DFT results

With r2SCAN+rVV10, we obtain for KSrBiCl6 (space group P-31c) a highest lattice vibrational frequency of 253 cm^-1, a highest zone-centre LO frequency of 250 cm^-1, a DOS-weighted average phonon frequency ωav of 126 cm^-1, a ΘD from the first moment of the phonon DOS of 241 K, a largest gap in the phonon spectrum of 9 cm^-1 and an energy of zero-point lattice vibrations of 23.4 meV per atom. Calculations on BaNd2PtO5 (space group P4/mbm, no. 127) with DFT (r2SCAN) yield a highest lattice vibrational frequency of 717 cm^-1, a DOS-weighted average phonon frequency ωav of 268 cm^-1, a ΘD from the first moment of the phonon DOS of 515 K, a largest gap in the phonon spectrum of 127 cm^-1, an energy of zero-point lattice vibrations of 49.9 meV per atom and a gravimetric heat capacity at constant volume (298 K) of 0.270 J g⁻¹ K⁻¹. With r2SCAN+rVV10, we obtain for zirconium disulphide (ZrS2) (space group R-3m, no. 166) a highest lattice vibrational frequency of 353 cm^-1, a DOS-weighted average phonon frequency ωav of 219 cm^-1, a ΘD from the first moment of the phonon DOS of 420 K, a largest gap in the phonon spectrum of 0 cm^-1, an energy of zero-point lattice vibrations of 40.7 meV per atom and a gravimetric heat capacity at constant volume (298 K) of 0.434 J g⁻¹ K⁻¹. With r2SCAN+U+rVV10, we obtain for Co3MnO8 (space group R-3m, no. 166) a highest lattice vibrational frequency of 706 cm^-1, a highest zone-centre LO frequency of 706 cm^-1, a DOS-weighted average phonon frequency ωav of 450 cm^-1, a ΘD from the first moment of the phonon DOS of 863 K, a largest gap in the phonon spectrum of 0 cm^-1 and an energy of zero-point lattice vibrations of 83.7 meV per atom. Calculations on Ca2Hf7O16 (space group R-3, no. 148) with DFT (r2SCAN) yield a highest lattice vibrational frequency of 800 cm^-1, a DOS-weighted average phonon frequency ωav of 350 cm^-1, a ΘD from the first moment of the phonon DOS of 672 K, a largest gap in the phonon spectrum of 43 cm^-1, an energy of zero-point lattice vibrations of 65.1 meV per atom and a gravimetric heat capacity at constant volume (298 K) of 0.303 J g⁻¹ K⁻¹. Calculations on Y10RhAl3 (space group P63/mmc, no. 194) with DFT (r2SCAN) yield a highest lattice vibrational frequency of 245 cm^-1, a DOS-weighted average phonon frequency ωav of 131 cm^-1, a ΘD from the first moment of the phonon DOS of 251 K, a largest gap in the phonon spectrum of 13 cm^-1, an energy of zero-point lattice vibrations of 24.3 meV per atom and a gravimetric heat capacity at constant volume (298 K) of 0.313 J g⁻¹ K⁻¹. Calculations on magnesium orthovanadate (Mg3V2O8) (space group Cmce, no. 64) with DFT (r2SCAN) yield a highest lattice vibrational frequency of 959 cm^-1, a highest zone-centre LO frequency of 959 cm^-1, a DOS-weighted average phonon frequency ωav of 421 cm^-1, a ΘD from the first moment of the phonon DOS of 808 K, a largest gap in the phonon spectrum of 152 cm^-1 and an energy of zero-point lattice vibrations of 78.3 meV per atom. Calculations on Hf3TiN4 (space group R-3m) with DFT (r2SCAN) yield a highest lattice vibrational frequency of 548 cm^-1, a DOS-weighted average phonon frequency ωav of 331 cm^-1, a ΘD from the first moment of the phonon DOS of 636 K, a largest gap in the phonon spectrum of 218 cm^-1, an energy of zero-point lattice vibrations of 61.6 meV per atom and a gravimetric heat capacity at constant volume (298 K) of 0.245 J g⁻¹ K⁻¹.